DFT results

HSE06+BSE gives cristobalite-type GeO2 (#92) a binding energy of the lowest zero-momentum exciton of 1.037 eV and an index of refraction n at a wavelength of 589 nm accounting for electron-hole attraction of 1.765. In experiments on GeO2 (quartz, P3121), the refractive index is 1.735.

HSE06+BSE gives rutile-type ZrO2 a binding energy of the lowest zero-momentum exciton of 0.487 eV and an index of refraction n at a wavelength of 589 nm accounting for electron-hole attraction of 2.193. In the lab, ZrO2 (cubic, Fm-3m) shows a refractive index of 2.15 (gemstone cubic zirconia).